First-principles data

| formula | space group | case | theory | remark | result |
|---|---|---|---|---|---|
| the gas-phase reaction Sc(OiPr)3 + NH3 → Sc(NH2)(OiPr)2 + iPrOH | - | - | r2SCAN-D4//PBE0-D3(BJ) | not checked against measurements | reaction enthalpy at 298 K 76.3 kJ/mol |
| monoclinic Al<sub>7</sub>BN<sub>8</sub> | Cm, No. 8 | Sb substituting for B (Sb<sub>B</sub>), chemically ordered alloy | DD-RSH-CAM | this charge state isn't settled | distance from the Sb atom to its nearest neighbour, N (charge +2) 1.97 Å; displacement of the Sb atom from the lattice site (charge +2) 0.08 Å; distance from the Sb atom to its nearest neighbour, N (charge 0) 2.06 Å; displacement of the Sb atom from the lattice site (charge 0) 0.11 Å; distance from the Sb atom to its nearest neighbour, N (charge -2) 2.11 Å; displacement of the Sb atom from the lattice site (charge -2) 0.24 Å |
| aqueous cleavage of the Si-N bond of Si(OH)3-NH2 (a cluster model of silicon nitride) by water (helped by acetic acid) | - | 3 extra explicit H2O, [etchant] = 1 M, associative alternative to the lowest pathway found | PBE0-D3(BJ)/SMD//B3LYP-D4 | this method missed its lab check; ωB97M-V's Si-N barriers are far below those from measured etch rates | Gibbs energy barrier at 25 °C (largest rise from the reactants or any minimum reached first) 23.6 kJ/mol |
| non-crystalline Ta<sub>2</sub>O<sub>5</sub> with 4.7 surface OH groups per square nanometer | - | tricarbonyl(trimethylenemethane)ruthenium adsorbed on a full inhibitor layer of acetylacetone (enol) (bound by Hacac + OH* → C5H7O2* + H2O; 3.1 per nm²), cell footprint 1.27 nm² | r2SCAN+rVV10 | one patch of a glass that a learned potential made; the slab has a lower form | shortest distance from the molecule's H to the surface's O 2.56 Å; height of the precursor's Ru above the undisturbed layer's top heavy atom 0.3 Å; net Bader charge of the adsorbed molecule -0.01 e |
| wurtzite AlN | P63mc | C on N's site, charge -1, atom: N with 4 Al at 1.87 to 1.92 Å, 3.1 Å from the defect | r2SCAN | - | Bader charge of N (ground state) -2.41 e; change in the Bader charge of N (from the perfect crystal) -0.01 e |
| CH<sub>2</sub>C(O)CC(CH)O* + O* → CH<sub>2</sub>C(O)CC(C)O* + OH* on Mo(110) | - | - | harmonic transition-state theory on RPBE//rev-vdW-DF2 | - | log10 of the forward rate constant in s⁻¹ (200 °C, per site at unit coverages) -1.5; log10 of the forward rate constant in s⁻¹ (300 °C, per site at unit coverages) 1.0; log10 of the forward rate constant in s⁻¹ (400 °C, per site at unit coverages) 2.7; log10 of the backward rate constant in s⁻¹ (300 °C, per site at unit coverages) 7.9 |
| 4H-silicon carbide | - | N-P pair (N<sub>i</sub>–P<sub>C</sub>), 4H polytype, charge 0, C1 symmetry, local vibrational mode: the highest of 2 found about its light atoms, an asymmetric C-N-Si stretch | HSE06 at r2SCAN's lattice | - | harmonic wavenumber 1347 cm-1 |
| F_S in free-standing monolayer 1T-SnS<sub>2</sub> | - | - | HSE06 | depends on the cell's size; not checked against measurements | formation energy when neutral (from F2 gas and α-S) -1.71 eV |
| amorphous 1:3:6 indium-gallium-zinc oxide | - | O atom (neighbours Ga at 1.90 Å (which has 5 O), Zn at 1.91 Å (4 O), Zn at 2.01 Å (5 O), Zn at 2.22 Å (4 O)), defect-free quenched configuration #4, spectral broadening 1 eV, measured ZnO peak used as the energy calibration standard | r2SCAN with half a core hole | such values missed their lab check; a learned potential made the glass | onset of the O K-edge absorption (where the cross-section reaches 0.25 Mb) 532.02 eV; centroid of the O K-edge absorption (over 528 to 548 eV) 539.05 eV; peak energy of the O K-edge absorption (1st of 3 peaks) 534.7 eV; peak energy of the O K-edge absorption (2nd of 3 peaks) 539.0 eV; peak energy of the O K-edge absorption (3rd of 3 peaks) 541.1 eV |
| α-quartz SiO2 | P3221 | interstitial F next to interstitial H, in its lowest form at each charge | DD-r2SCAN | the supercell may bias an open shell's anisotropy; not checked against measurements | slope of the formation energy with tensile biaxial strain in the (001) plane (charge +1, Fermi level at the valence band top) 17 meV/%; slope of the formation energy with tensile strain under uniaxial stress along [100] (charge +1, Fermi level at the valence band top, minimum over orientations) -16 meV/%; slope of the formation energy with tensile strain under uniaxial stress along [100] (charge +1, Fermi level at the valence band top, maximum over orientations) 22 meV/% |
| TiO2 | P42/mnm | cleavage on the (100) plane, rutile-type structure | r2SCAN | this method missed its lab check; leaves out plastic flow and lattice trapping | Griffith mode-I fracture toughness (lowest over the crack front's directions) 0.72 MPa m^0.5; Griffith mode-I fracture toughness (highest over the crack front's directions) 0.74 MPa m^0.5 |
| the reaction SiH2N(C(CH3)(NCH(CH3)2))(CH(CH3)2)* → SiHN(C(CH3)(NCH(CH3)2))(CH(CH3)2)* + H* on Co/Si-terminated CoSi2(110) | - | - | r2SCAN+rVV10//rev-vdW-DF2 | not checked against measurements | reaction energy (each species adsorbed separately) -0.09 eV |